Relaxed structures from a DFT study of a Si vacancy near the interface of SiO2 on Si0.75Ge0.25(110) strained to Si

They can include metastable forms and reference structures, such as a clean host or a free molecule. Learned potentials proposed many of the starting structures, and made any amorphous part.

A periodic cell (Ge24H6O73Si127, charge -2), relaxed in HSE06:
230
Lattice="10.8886 0 0 0 11.5491 0 -0.1192 0.8476 31.2664" pbc="T T T"
Si 1.498 4.093 0.578
Si 1.487 0.32 0.676
Si 7.921 2.167 0.682
Si 2.856 6.036 0.693
Si 7.95 6.079 0.668
Si 1.455 7.897 0.694
Si 2.891 2.202 0.819
Si 2.718 9.879 0.765
Si 8.047 9.938 0.838
Si 6.611 0.223 0.89
Si 6.666 4.137 0.883
Si 6.689 8.034 0.884
Si 10.873 0.303 2.544
Si 9.479 2.203 2.497
Si 0.001 4.12 2.481
Si 9.476 6.022 2.498
Ge -0.004 7.95 2.603
Si 9.52 9.925 2.647
Si 4.007 6.047 2.728
Si 5.336 0.248 2.824
Si 4.03 2.179 2.832
Ge 5.377 7.993 2.841
Si 3.97 9.908 2.752
Ge 5.388 4.126 2.861
Si 8.15 2.199 4.508
Si 1.256 4.165 4.517
Si 8.189 6.041 4.534
Si 1.196 0.27 4.592
Si 2.644 6.045 4.611
Si 1.273 7.936 4.646
Ge 8.178 9.892 4.642
Si 6.781 0.287 4.655
Ge 2.584 2.198 4.688
Si 6.845 4.129 4.709
Si 6.809 7.94 4.722
Ge 2.616 9.903 4.69
Ge 9.434 2.204 6.54
Si 4.019 6.039 6.523
Si 9.468 6.087 6.516
Si 10.787 0.237 6.557
Si 5.447 0.253 6.591
Ge 4.068 2.211 6.626
Ge -0.009 4.168 6.553
Si 5.442 4.168 6.59
Si 5.401 7.942 6.608
Si -0.015 7.953 6.611
Si 9.487 9.848 6.639
Si 4.074 9.89 6.604
Ge 1.331 0.264 8.475
Si 6.804 0.26 8.507
Si 8.053 2.244 8.518
Si 1.438 4.206 8.492
Ge 8.051 6.06 8.466
Si 1.428 7.897 8.494
Si 8.076 9.829 8.541
Si 2.713 9.86 8.528
Si 2.675 2.224 8.556
Si 6.624 4.146 8.609
Si 6.592 7.951 8.649
Ge 3.02 6.052 8.71
Si 9.503 2.224 10.383
Si 0.047 4.107 10.39
Ge 9.551 6.058 10.394
Si 0.068 7.996 10.415
Si 9.523 9.867 10.406
Ge 5.412 11.799 10.443
Si 10.825 11.817 10.43
Si 4.029 2.187 10.459
Ge 5.062 4.329 10.512
Si 4.048 9.855 10.472
Si 5.096 7.789 10.554
Ge 3.146 6.091 12.03
Si 8.107 2.238 12.278
Si 6.691 4.118 12.326
Si 1.494 4.215 12.257
Si 1.468 7.925 12.317
Si 1.338 11.81 12.339
Si 2.675 2.183 12.363
Ge 8.093 6.057 12.352
Si 6.656 7.978 12.364
Si 2.704 9.911 12.397
Ge 8.141 9.859 12.357
Si 6.806 11.84 12.379
Ge 9.563 2.271 14.173
Si 0.102 4.2 14.187
Si 9.558 6.069 14.24
Si 4.077 2.178 14.262
Si 5.451 4.08 14.313
Ge 4.125 6.072 14.296
Si 0.061 7.944 14.253
Si 9.533 9.824 14.31
Ge 0.003 11.784 14.308
Si 5.44 11.83 14.294
Si 5.455 8.031 14.393
Si 4.056 9.919 14.359
Si 1.483 4.108 16.098
Ge 8.117 6.06 16.15
Si 2.799 2.17 16.215
Ge 8.262 2.211 16.217
Si 6.786 4.088 16.223
Si 2.76 6.035 16.232
Si 8.137 9.899 16.215
Si 6.818 11.828 16.2
Ge 1.333 7.968 16.309
Si 2.728 9.93 16.338
Si 1.369 11.855 16.289
Si 6.732 8.031 16.372
Si 0.223 4.202 18.018
Si 9.545 5.938 18.013
Si 4.158 2.179 18.149
Si 9.708 2.333 18.137
Si 9.444 9.985 18.137
Si 5.491 4.106 18.178
Si 4.073 5.979 18.165
Si 10.686 7.979 18.199
Si 0.004 11.824 18.222
Si 5.498 11.793 18.15
Si 5.311 7.948 18.333
Si 4.025 9.986 18.334
H 3.265 2.162 19.346
O 8.642 5.498 19.334
O 8.683 2.751 19.369
O 1.083 4.348 19.441
O 8.56 10.129 19.536
O 6.442 11.721 19.509
O 6.424 4.095 19.553
O 3.183 5.944 19.557
O 0.888 11.607 19.602
O 3.171 10.311 19.733
O 6.095 7.68 19.791
Si 7.999 4.122 19.892
Si 1.95 5.337 20.384
Si 7.444 10.864 20.427
Si 0.322 7.931 20.466
Si 1.805 10.664 20.538
O 1.122 9.261 20.946
O 1.069 6.564 20.954
H 9.908 7.958 21.16
Si 6.127 8.2 21.307
O 6.687 9.714 21.285
O 8.277 4.128 21.466
O 8.079 11.899 21.5
O 2.49 4.513 21.661
O 1.961 11.459 21.938
O 4.656 8.24 22.005
O 6.995 7.225 22.296
O 3.068 2.105 22.583
O 4.938 3.963 22.564
Si 3.341 3.689 22.721
Si 8.716 4.593 22.92
Si 7.694 0.824 22.99
O 6.598 2.001 23.013
O 9.182 6.15 23.012
Si 2.064 0.972 23.141
O 9.947 3.707 23.449
Si 8.107 7.269 23.487
O 0.686 1.674 23.637
Si 6.073 3.408 23.586
Si 4.469 8.347 23.605
O 8.437 8.858 23.666
O 9.017 1.265 23.778
O 7.355 4.374 23.793
O 7.018 11.149 23.767
O 3.244 9.307 23.98
Si 10.192 2.283 24.179
O 4.104 6.883 24.214
O 2.931 4.058 24.256
O 5.846 8.906 24.262
Si 7.247 9.707 24.406
O 2.67 11.786 24.457
H 0.425 9.168 24.799
O 0.814 10.04 24.834
O 5.334 3.276 25.032
Si 2.407 10.272 24.969
O 7.84 6.846 25.052
Si 3.887 3.802 25.545
Si 3.6 6.707 25.746
O 10.098 2.537 25.785
O 1.998 6.964 25.866
O 7.622 9.941 25.959
O 10.289 7.147 26.147
O 9.059 4.881 26.349
O 3.997 5.238 26.292
Si 8.806 6.476 26.302
O 3.252 2.693 26.514
O 2.897 10.037 26.5
H 6.678 12.261 26.473
O 4.365 7.844 26.584
Si 9.46 3.442 26.969
Si 0.804 7.045 26.954
Si 6.793 10.897 26.987
O 5.341 10.261 27.175
Si 4.092 9.276 27.285
O 8.138 2.808 27.665
O 8.128 7.038 27.651
O 1.389 1.319 27.828
O 0.884 5.782 27.923
O 1.004 8.325 27.899
Si 2.663 2.297 27.955
O 10.498 3.601 28.2
O 7.508 10.9 28.43
O 9.887 12.041 28.594
O 2.189 3.653 28.702
O 9.696 9.449 28.743
O 3.768 1.517 28.838
Si 0.804 4.472 28.841
O 3.878 8.9 28.843
O 7.385 4.963 28.936
Si 7.459 3.368 29.033
Si 7.419 6.559 29.02
Si 0.561 12.133 29.003
O 5.936 2.862 29.113
O 5.911 7.149 29.09
Si 0.369 9.197 29.087
O 1.131 10.624 29.14
Si 8.941 10.83 29.124
Si 4.8 2.086 29.948
Si 4.759 7.992 29.866
O 8.306 2.935 30.349
O 8.296 6.989 30.319
O 0.687 1.328 30.428
O 0.562 4.85 30.387
O 0.496 8.528 30.541
O 3.751 6.993 30.64
O 8.82 10.914 30.719
O 5.511 0.925 30.81
O 3.967 3.055 30.931
O 5.507 8.989 30.884
H 3.54 10.75 30.888
H 5.582 5.026 31.022

A periodic cell (Ge24H6O73Si127, charge -2, net moment 2 μB), relaxed in HSE06:
230
Lattice="10.8886 0 0 0 11.5491 0 -0.1192 0.8476 31.2664" pbc="T T T"
Si 1.507 4.079 0.578
Si 1.496 0.302 0.676
Si 7.934 2.149 0.673
Si 2.864 6.022 0.703
Si 7.962 6.063 0.663
Si 1.463 7.883 0.7
Si 2.899 2.186 0.816
Si 2.728 9.862 0.765
Si 8.059 9.92 0.841
Si 6.622 0.206 0.883
Si 6.678 4.119 0.87
Si 6.701 8.016 0.885
Si -0.004 0.278 2.545
Si 9.493 2.179 2.489
Si 0.012 4.1 2.48
Si 9.488 6.003 2.494
Ge 0.01 7.928 2.613
Si 4.017 6.026 2.74
Si 3.985 9.884 2.748
Si 9.529 9.901 2.653
Si 5.348 0.224 2.817
Si 4.044 2.158 2.826
Ge 5.4 4.105 2.844
Ge 5.389 7.97 2.842
Si 8.158 2.165 4.493
Si 1.273 4.142 4.513
Si 8.201 6.022 4.527
Si 1.221 0.24 4.585
Si 2.667 6.018 4.638
Ge 8.189 9.863 4.65
Si 6.788 0.257 4.652
Ge 2.599 2.174 4.681
Si 6.862 4.103 4.685
Si 1.295 7.911 4.657
Si 6.813 7.913 4.729
Ge 2.638 9.875 4.689
Ge 9.459 2.149 6.511
Ge -0.02 4.131 6.527
Si 9.494 6.071 6.499
Si 5.452 0.229 6.588
Si 10.822 0.2 6.55
Ge 4.078 2.19 6.621
Si 5.467 4.136 6.563
Si 4.034 6 6.568
Si 0.017 7.927 6.629
Si 5.41 7.913 6.625
Si 9.508 9.822 6.644
Si 4.085 9.861 6.611
Ge 8.089 6.049 8.443
Ge 1.35 0.229 8.486
Si 6.798 0.241 8.51
Si 2.676 2.202 8.545
Si 8.098 2.19 8.489
Si 1.389 4.146 8.474
Si 6.724 4.097 8.527
Si 1.445 7.86 8.535
Si 2.733 9.818 8.544
Si 8.088 9.823 8.539
Si 6.634 7.936 8.646
Ge 2.982 5.938 8.753
Si 9.499 2.217 10.386
Si 4.037 2.252 10.441
Si 0.03 4.102 10.394
Ge 5.195 4.368 10.368
Ge 9.555 6.065 10.394
Si 0.055 8.011 10.435
Si 9.521 9.88 10.409
Ge 5.382 11.807 10.441
Si 10.835 11.821 10.435
Si 4.054 9.807 10.495
Si 5.211 7.759 10.592
Ge 3 6.213 12.026
Si 2.68 2.249 12.349
Si 8.086 2.263 12.269
Si 6.688 4.164 12.3
Si 1.458 4.261 12.267
Si 1.356 11.855 12.335
Ge 8.112 6.077 12.364
Si 1.375 7.998 12.389
Si 6.701 8.008 12.41
Si 2.691 9.934 12.407
Ge 8.147 9.903 12.367
Si 6.785 11.866 12.375
Ge 9.54 2.3 14.174
Si 0.077 4.223 14.199
Si 4.066 2.215 14.254
Si 5.416 4.131 14.276
Ge 4.072 6.119 14.261
Si 9.546 6.096 14.266
Si -0.003 8.005 14.304
Si 9.501 9.888 14.341
Ge 0.004 11.828 14.304
Si 5.423 11.862 14.294
Si 5.436 8.056 14.399
Si 4.044 9.949 14.364
Si 1.47 4.139 16.101
Si 2.789 2.205 16.211
Ge 8.23 2.247 16.212
Si 6.751 4.127 16.197
Si 2.743 6.071 16.228
Ge 8.091 6.09 16.161
Si 8.098 9.946 16.233
Si 6.781 11.87 16.214
Ge 1.313 8.002 16.326
Si 2.711 9.961 16.341
Si 1.357 11.89 16.291
Si 6.709 8.061 16.379
Si 0.207 4.229 18.019
Si 9.527 5.964 18.018
Si 9.686 2.363 18.13
Si 9.422 10.013 18.142
Si 4.134 2.213 18.154
Si 5.467 4.137 18.163
Si 4.049 6.009 18.163
Si 10.663 8.006 18.209
Si 5.468 11.826 18.165
Si -0.015 11.852 18.221
Si 5.29 7.974 18.338
Si 4.004 10.012 18.338
H 3.23 2.211 19.343
O 8.636 5.523 19.347
O 8.666 2.776 19.368
O 1.062 4.372 19.447
O 6.411 4.126 19.531
O 8.544 10.155 19.544
O 6.422 11.745 19.518
O 3.166 5.963 19.56
O 0.867 11.633 19.604
O 3.145 10.327 19.735
O 6.077 7.702 19.793
Si 7.981 4.146 19.89
Si 1.933 5.358 20.388
Si 7.425 10.887 20.433
Si 0.299 7.951 20.475
Si 1.781 10.685 20.539
O 1.054 6.587 20.959
O 1.093 9.285 20.951
H 9.888 7.972 21.176
Si 6.114 8.219 21.31
O 6.671 9.735 21.29
O 8.242 4.141 21.467
O 8.064 11.919 21.507
O 2.476 4.53 21.664
O 1.948 11.475 21.939
O 4.644 8.256 22.011
O 6.984 7.243 22.296
O 3.059 2.119 22.586
O 4.926 3.978 22.567
Si 3.328 3.704 22.723
Si 8.698 4.604 22.916
Si 7.68 0.837 22.998
O 6.584 2.013 23.02
O 9.168 6.159 23.006
Si 2.055 0.985 23.144
O 9.93 3.715 23.44
Si 8.098 7.282 23.485
O 0.676 1.687 23.631
Si 6.06 3.422 23.59
Si 4.461 8.358 23.611
O 8.428 8.871 23.667
O 9.006 1.276 23.784
O 7.342 4.387 23.799
O 7.007 11.162 23.776
O 3.236 9.316 23.991
Si 10.183 2.295 24.174
O 4.102 6.891 24.216
O 2.919 4.07 24.259
O 5.839 8.917 24.268
Si 7.24 9.718 24.411
O 2.658 11.796 24.46
H 0.422 9.175 24.817
O 0.808 10.049 24.853
O 5.321 3.286 25.035
Si 2.401 10.284 24.98
O 7.839 6.856 25.05
Si 3.874 3.81 25.548
Si 3.594 6.713 25.747
O 10.104 2.549 25.781
O 1.992 6.969 25.861
O 7.618 9.947 25.963
O 10.287 7.152 26.154
O 9.057 4.886 26.348
O 3.987 5.244 26.296
Si 8.803 6.48 26.3
O 3.242 2.697 26.513
O 2.897 10.047 26.51
H 6.679 12.264 26.499
O 4.358 7.848 26.588
Si 9.461 3.447 26.966
Si 0.804 7.042 26.955
Si 6.793 10.896 27
O 5.339 10.26 27.188
Si 4.089 9.279 27.294
O 8.121 7.039 27.649
O 8.141 2.804 27.656
O 1.39 1.31 27.83
O 0.892 5.772 27.915
O 1.012 8.315 27.908
Si 2.662 2.29 27.956
O 10.496 3.602 28.2
O 7.512 10.884 28.441
O 9.889 12.028 28.597
O 2.188 3.642 28.709
O 9.702 9.434 28.746
O 3.773 1.508 28.832
Si 0.807 4.467 28.841
O 7.389 4.955 28.931
O 3.878 8.894 28.851
Si 7.464 3.36 29.026
Si 7.419 6.551 29.018
Si 0.563 12.121 29.005
O 5.941 2.851 29.108
O 5.91 7.137 29.093
Si 0.375 9.186 29.095
O 1.135 10.613 29.146
Si 8.948 10.815 29.129
Si 4.807 2.072 29.942
Si 4.763 7.983 29.872
O 8.313 2.921 30.339
O 8.302 6.978 30.313
O 0.69 1.316 30.432
O 0.568 4.848 30.387
O 0.501 8.517 30.549
O 3.759 6.984 30.651
O 8.835 10.896 30.725
O 5.52 0.911 30.802
O 3.975 3.039 30.928
O 5.516 8.978 30.888
H 3.549 10.732 30.887
H 5.601 5.007 31.005

A periodic cell (Ge24H6O73Si127, charge -3, net moment 1 μB), relaxed in HSE06:
230
Lattice="10.8886 0 0 0 11.5491 0 -0.1192 0.8476 31.2664" pbc="T T T"
Si 1.499 4.091 0.582
Si 1.488 0.314 0.683
Si 7.928 2.163 0.684
Si 2.859 6.032 0.708
Si 7.958 6.073 0.669
Si 1.456 7.891 0.701
Si 2.89 2.199 0.82
Si 2.72 9.873 0.77
Si 8.053 9.933 0.845
Si 6.616 0.219 0.89
Si 6.672 4.132 0.885
Si 6.697 8.027 0.886
Si 9.483 2.195 2.5
Si 0.007 4.113 2.486
Si 9.48 6.014 2.5
Si 10.877 0.293 2.551
Ge 0.002 7.941 2.612
Si 4.006 6.04 2.746
Si 9.521 9.916 2.656
Si 5.334 0.243 2.817
Si 4.031 2.176 2.83
Ge 5.384 7.981 2.841
Si 3.98 9.895 2.751
Ge 5.391 4.12 2.862
Si 8.147 2.187 4.508
Si 1.269 4.157 4.521
Si 8.188 6.032 4.533
Si 1.222 0.252 4.589
Si 2.664 6.032 4.65
Ge 8.165 9.892 4.644
Si 6.769 0.283 4.652
Ge 2.595 2.189 4.693
Si 6.842 4.122 4.715
Si 1.285 7.923 4.655
Si 6.806 7.928 4.731
Ge 2.634 9.885 4.692
Ge 9.466 2.163 6.516
Ge -0.015 4.148 6.542
Si 9.482 6.079 6.503
Si 5.443 0.245 6.596
Si 10.827 0.219 6.554
Ge 4.075 2.211 6.636
Si 5.458 4.16 6.613
Si 4.007 6.021 6.6
Si 5.4 7.921 6.626
Si 10.854 7.965 6.598
Si 4.08 9.873 6.617
Si 9.483 9.857 6.631
Ge 8.076 6.03 8.447
Si 6.794 0.244 8.517
Ge 1.368 0.268 8.49
Si 8.1 2.193 8.488
Si 1.413 4.205 8.483
Si 1.383 7.902 8.481
Si 2.713 9.836 8.54
Si 8.075 9.826 8.537
Si 2.693 2.25 8.575
Si 6.71 4.076 8.59
Si 6.629 7.926 8.643
Ge 2.942 6.063 8.788
Si 9.512 2.211 10.384
Si 0.034 4.105 10.389
Ge 9.554 6.066 10.394
Si 0.042 8.021 10.421
Si 9.514 9.883 10.406
Ge 5.365 11.799 10.441
Si 10.841 11.82 10.433
Si 4.098 2.287 10.452
Ge 5.202 4.45 10.453
Si 4.059 9.781 10.483
Si 5.176 7.711 10.57
Ge 3.015 6.21 11.964
Si 2.698 2.245 12.334
Si 8.129 2.22 12.292
Si 6.735 4.087 12.303
Si 1.473 4.258 12.257
Si 1.375 11.848 12.328
Ge 8.113 6.037 12.366
Si 1.376 7.982 12.373
Si 6.692 7.966 12.388
Si 2.693 9.919 12.394
Ge 8.135 9.872 12.361
Si 6.792 11.842 12.368
Si 4.076 2.203 14.249
Ge 9.581 2.265 14.184
Si 0.096 4.207 14.192
Ge 4.077 6.091 14.225
Si 5.441 4.109 14.265
Si 9.559 6.079 14.258
Si 0.002 7.991 14.293
Si 4.055 9.929 14.35
Si 9.505 9.866 14.332
Ge 0.03 11.795 14.306
Si 5.428 11.846 14.287
Si 5.439 8.029 14.385
Si 1.485 4.124 16.097
Si 2.801 2.187 16.208
Ge 8.244 2.229 16.208
Si 6.761 4.109 16.195
Si 2.768 6.05 16.212
Ge 8.101 6.073 16.154
Si 8.104 9.93 16.227
Si 6.788 11.855 16.208
Ge 1.331 7.981 16.31
Si 2.732 9.938 16.337
Si 1.379 11.864 16.292
Si 6.715 8.044 16.366
Si 0.217 4.214 18.009
Si 9.537 5.95 18.012
Si 9.696 2.347 18.125
Si 9.432 10 18.132
Si 4.146 2.2 18.151
Si 5.483 4.123 18.16
Si 4.061 5.993 18.154
Si 10.677 7.993 18.195
Si -0.002 11.837 18.212
Si 5.478 11.813 18.16
Si 5.302 7.958 18.329
Si 4.018 9.995 18.336
H 3.248 2.201 19.346
O 8.687 2.761 19.376
O 1.065 4.359 19.446
O 8.653 5.509 19.351
O 6.425 4.111 19.534
O 8.56 10.144 19.544
O 6.43 11.733 19.519
O 3.177 5.948 19.556
O 0.87 11.62 19.606
O 3.154 10.312 19.736
O 6.089 7.686 19.792
Si 7.996 4.132 19.884
Si 1.939 5.348 20.377
Si 7.437 10.874 20.426
Si 0.306 7.94 20.46
Si 1.787 10.67 20.533
O 1.064 6.579 20.954
O 1.099 9.272 20.954
H 9.898 7.958 21.169
Si 6.123 8.208 21.302
O 6.685 9.722 21.291
O 8.247 4.131 21.467
O 8.071 11.906 21.507
O 2.478 4.525 21.662
O 1.951 11.462 21.939
O 4.653 8.251 22.007
O 6.985 7.232 22.299
O 3.056 2.112 22.584
O 4.928 3.968 22.565
Si 3.328 3.697 22.716
Si 8.701 4.594 22.914
Si 7.683 0.828 22.993
O 6.584 2.002 23.02
O 9.172 6.15 23.012
Si 2.054 0.976 23.138
O 9.933 3.707 23.443
Si 8.1 7.272 23.484
O 0.675 1.675 23.635
Si 6.062 3.413 23.587
Si 4.467 8.353 23.605
O 8.432 8.861 23.668
O 9.003 1.269 23.788
O 7.345 4.376 23.798
O 7.009 11.153 23.773
O 3.242 9.313 23.985
Si 10.182 2.287 24.177
O 4.1 6.887 24.212
O 2.92 4.065 24.253
O 5.842 8.909 24.27
Si 7.244 9.71 24.408
O 2.661 11.793 24.458
H 0.435 9.165 24.769
O 0.814 10.039 24.849
O 5.322 3.281 25.033
Si 2.407 10.279 24.974
O 7.835 6.849 25.05
Si 3.875 3.806 25.543
Si 3.591 6.71 25.742
O 10.098 2.544 25.783
O 1.989 6.968 25.856
O 7.623 9.943 25.959
O 10.282 7.149 26.147
O 9.054 4.883 26.347
O 3.985 5.242 26.29
Si 8.799 6.478 26.301
O 3.241 2.695 26.51
O 2.903 10.048 26.504
H 6.672 12.258 26.48
O 4.354 7.845 26.583
Si 9.457 3.445 26.97
Si 0.799 7.046 26.95
Si 6.795 10.894 26.992
O 5.346 10.251 27.182
Si 4.09 9.276 27.291
O 8.121 7.042 27.648
O 8.137 2.805 27.661
O 1.387 1.318 27.828
O 0.886 5.778 27.912
O 1.004 8.323 27.896
Si 2.66 2.296 27.956
O 10.496 3.605 28.198
O 7.513 10.898 28.431
O 9.889 12.037 28.594
O 2.188 3.653 28.699
O 9.699 9.445 28.742
O 3.771 1.516 28.83
Si 0.804 4.474 28.841
O 3.875 8.895 28.846
O 7.382 4.96 28.919
Si 7.457 3.366 29.031
Si 7.414 6.556 29.02
Si 0.563 12.129 29.006
O 5.933 2.862 29.105
O 5.905 7.143 29.086
Si 0.373 9.194 29.089
O 1.134 10.62 29.133
Si 8.946 10.826 29.129
Si 4.801 2.082 29.946
Si 4.76 7.989 29.873
O 8.305 2.934 30.343
O 8.296 6.981 30.312
O 0.691 1.323 30.429
O 0.564 4.856 30.383
O 0.503 8.522 30.539
O 3.753 6.992 30.649
O 8.826 10.908 30.721
O 5.519 0.923 30.8
O 3.964 3.049 30.924
O 5.518 8.987 30.878
H 3.534 10.745 30.885
H 5.598 5.017 31.015

A periodic cell (Ge24H6O73Si127, charge -4), relaxed in HSE06:
230
Lattice="10.8886 0 0 0 11.5491 0 -0.1192 0.8476 31.2664" pbc="T T T"
Si 1.509 4.104 0.591
Si 1.498 0.327 0.691
Si 7.942 2.178 0.693
Si 2.873 6.044 0.717
Si 7.974 6.088 0.672
Si 1.467 7.902 0.713
Si 2.901 2.212 0.828
Si 2.732 9.885 0.776
Si 6.63 0.234 0.898
Si 6.686 4.148 0.892
Si 6.709 8.04 0.889
Si 8.065 9.946 0.852
Si 9.496 2.212 2.509
Si 0.024 4.13 2.499
Si 9.492 6.029 2.505
Si 0.002 0.311 2.557
Ge 0.015 7.955 2.624
Si 9.535 9.933 2.66
Si 5.346 0.258 2.824
Si 4.048 2.194 2.835
Si 4.016 6.054 2.757
Ge 5.397 7.994 2.844
Si 3.993 9.91 2.755
Ge 5.408 4.138 2.871
Si 8.158 2.201 4.518
Si 1.286 4.177 4.538
Si 8.204 6.049 4.541
Si 1.244 0.278 4.59
Si 6.78 0.298 4.662
Ge 2.617 2.212 4.701
Si 6.856 4.139 4.728
Si 2.687 6.052 4.674
Si 1.304 7.94 4.667
Si 6.819 7.945 4.735
Ge 2.649 9.904 4.698
Ge 8.181 9.908 4.65
Ge 9.474 2.178 6.529
Si 9.501 6.095 6.509
Si 10.857 0.245 6.556
Si 5.451 0.261 6.607
Ge -0.002 4.161 6.559
Si 5.471 4.183 6.628
Si 4.026 6.046 6.637
Si 5.429 7.944 6.639
Si -0.012 7.98 6.612
Si 4.093 9.885 6.626
Si 9.52 9.886 6.627
Ge 4.087 2.232 6.655
Ge 8.084 6.066 8.444
Ge 1.392 0.274 8.5
Si 6.796 0.268 8.532
Si 8.089 2.223 8.495
Si 1.419 4.218 8.509
Si 1.405 7.91 8.501
Si 8.115 9.873 8.519
Si 2.703 2.266 8.598
Si 6.71 4.118 8.612
Si 6.685 7.999 8.641
Si 2.739 9.84 8.559
Ge 2.968 6.069 8.853
Si 9.501 2.206 10.387
Si 0.021 4.091 10.406
Ge 9.556 6.063 10.395
Si 0.043 8.018 10.429
Si 9.525 9.888 10.409
Si -0.04 11.821 10.435
Ge 5.337 11.807 10.445
Si 4.114 2.326 10.468
Ge 5.163 4.547 10.461
Si 5.207 7.627 10.475
Si 4.13 9.735 10.473
Ge 2.935 6.084 11.918
Si 2.681 2.226 12.332
Si 8.107 2.226 12.29
Si 6.722 4.106 12.292
Si 1.399 4.205 12.316
Si 6.679 7.985 12.318
Si 1.393 11.808 12.321
Ge 8.101 6.055 12.361
Si 1.381 7.929 12.375
Si 2.709 9.866 12.363
Ge 8.133 9.872 12.361
Si 6.783 11.84 12.359
Si 4.066 2.189 14.242
Ge 9.543 2.228 14.196
Si 0.036 4.166 14.229
Ge 4.044 6.072 14.178
Si 5.425 4.102 14.255
Si 9.543 6.07 14.258
Si -0.008 7.98 14.285
Si 5.426 8.005 14.33
Si 4.046 9.906 14.333
Si 9.496 9.856 14.331
Ge 0.029 11.776 14.295
Si 5.414 11.829 14.278
Si 1.474 4.111 16.101
Si 2.792 2.174 16.204
Ge 8.208 2.195 16.215
Si 6.745 4.093 16.187
Si 2.765 6.037 16.193
Ge 8.082 6.061 16.151
Si 8.082 9.908 16.22
Si 6.756 11.826 16.213
Ge 1.322 7.965 16.3
Si 6.684 8.024 16.337
Si 2.723 9.922 16.325
Si 1.372 11.852 16.286
Si 0.202 4.2 18.007
Si 9.522 5.938 18.004
Si 4.132 2.186 18.15
Si 9.679 2.332 18.116
Si 4.044 5.975 18.144
Si 9.416 9.985 18.12
Si 5.471 4.108 18.152
Si 10.666 7.981 18.186
Si -0.018 11.823 18.2
Si 5.452 11.791 18.163
Si 5.283 7.942 18.313
Si 3.995 9.974 18.332
H 3.237 2.192 19.349
O 8.683 2.747 19.384
O 8.647 5.497 19.355
O 6.415 4.098 19.531
O 1.033 4.348 19.461
O 8.553 10.136 19.544
O 6.409 11.717 19.526
O 3.163 5.924 19.555
O 0.844 11.608 19.607
O 3.123 10.282 19.737
O 6.081 7.678 19.782
Si 7.986 4.119 19.876
Si 1.92 5.339 20.374
Si 7.428 10.863 20.42
Si 0.286 7.929 20.451
Si 1.76 10.655 20.528
O 1.056 6.576 20.956
O 1.061 9.267 20.967
H 9.878 7.935 21.163
Si 6.118 8.198 21.289
O 6.685 9.709 21.296
O 8.228 4.119 21.466
O 8.061 11.897 21.505
O 2.458 4.52 21.668
O 1.936 11.453 21.936
O 4.65 8.242 22.003
O 6.977 7.222 22.296
O 3.044 2.106 22.587
O 4.915 3.962 22.564
Si 3.314 3.692 22.714
Si 8.691 4.587 22.905
Si 7.673 0.822 22.988
O 6.574 1.997 23.02
O 9.166 6.14 23.006
Si 2.041 0.967 23.131
O 9.923 3.701 23.439
Si 8.097 7.266 23.474
O 0.663 1.667 23.635
Si 6.054 3.409 23.581
Si 4.467 8.346 23.599
O 8.43 8.856 23.656
O 8.992 1.265 23.788
O 7.336 4.372 23.797
O 7.001 11.149 23.773
O 3.244 9.307 23.982
Si 10.172 2.283 24.175
O 4.1 6.884 24.212
O 2.914 4.06 24.255
O 5.841 8.902 24.268
Si 7.243 9.703 24.399
O 2.651 11.786 24.454
H 0.451 9.142 24.736
O 0.815 10.019 24.853
O 5.318 3.28 25.03
O 7.84 6.849 25.045
Si 2.407 10.272 24.971
Si 3.871 3.805 25.542
Si 3.593 6.711 25.743
O 10.092 2.544 25.782
O 1.992 6.974 25.858
O 7.631 9.935 25.95
O 10.287 7.153 26.146
O 9.061 4.888 26.347
O 3.983 5.241 26.289
Si 8.803 6.482 26.299
O 3.245 2.694 26.512
O 2.908 10.046 26.499
H 6.693 12.255 26.469
O 4.359 7.845 26.582
Si 9.461 3.449 26.971
Si 0.802 7.052 26.953
Si 6.808 10.891 26.982
O 5.353 10.256 27.164
Si 4.099 9.279 27.288
O 8.124 7.049 27.643
O 8.142 2.812 27.665
O 1.395 1.321 27.831
O 0.889 5.78 27.909
O 1.01 8.326 27.902
Si 2.668 2.3 27.961
O 10.504 3.609 28.196
O 7.525 10.893 28.42
O 9.898 12.04 28.592
O 2.195 3.66 28.696
O 9.709 9.449 28.746
O 3.781 1.523 28.834
Si 0.81 4.479 28.845
O 3.89 8.907 28.843
O 7.39 4.97 28.912
Si 7.462 3.377 29.036
Si 7.421 6.565 29.02
Si 0.571 12.134 29.011
O 5.938 2.874 29.102
O 5.912 7.152 29.082
Si 0.382 9.198 29.098
O 1.143 10.625 29.131
Si 8.954 10.829 29.13
Si 4.772 8.001 29.877
Si 4.81 2.095 29.953
O 8.312 2.947 30.345
O 8.306 6.993 30.308
O 0.7 1.33 30.43
O 0.574 4.864 30.384
O 0.515 8.53 30.546
O 3.762 7.008 30.649
O 8.829 10.919 30.718
O 5.535 0.939 30.803
O 3.97 3.063 30.921
O 5.538 9.001 30.871
H 3.537 10.757 30.884
H 5.615 5.03 31.018
